crystal & system & theory & remark & lattice thermal conductivity at 200 K [W/(m K)] & lattice thermal conductivity at 400 K [W/(m K)] & lattice thermal conductivity at 600 K [W/(m K)] \\
\hline
4H-SiC & Be on the C site (Be_C), 4H polytype, quasi-cubic (k) C site, charge +4, Be relaxed off the site, like an interstitial beside a vacancy, no free-carrier scattering, 1e20 defects/cm³, averaged over directions & PBEsol (partly with r2SCAN force constants) + T-matrix and Boltzmann transport & the same calculation in r2SCAN missed its lab check on dopants that give free carriers; the defect's scattering is probably a little low; from a small supercell, whose images affect the defect strongly & 310 & 127 & 86.7 \\